Simulation summary

monoclinic ordered In0.5Sc0.25Al0.25N (space group Cm, monoclinic) was studied in r²SCAN (remark: doubtful: it includes the strain energy of another functional's geometry), where its heat of formation equals -0.85 eV per atom.
Within GGA-PBEsol, a S_N center (next to 1 Nb and 5 Ti) in tetragonal ZrTi3NbN5 (space group I4mm, tetragonal) (doped with 10% sulfur) is found to have a density of states within about 0.4 eV of the Fermi energy of 0.419 states/eV per atom.